Simulation summary

fluorinated ZnO(10-10) in the wurtzite structure, 11.9×10¹⁴ F/cm², ligand transfer F* + CH3COCl → Cl* + CH3COF, which hands Cl to a top Zn atom (originally bonded to 4 F and 1 O), 1.34 nm² surface cell | r²SCAN+rVV10 (remark: the surface is metastable, as it has a lower form) | chlorine-zinc distance in the transition-state geometry, for the bond that forms 2.43 angstrom | carbon-fluorine distance in the transition-state geometry, for the bond that forms 2.59 angstrom | C-Cl separation at the saddle point (bond broken in the reaction) 2.48 angstrom | F-Zn separation at the saddle point (bond broken in the reaction) 2.03 angstrom | lower bound on the imaginary-mode wavenumber of the transition state 56 cm⁻¹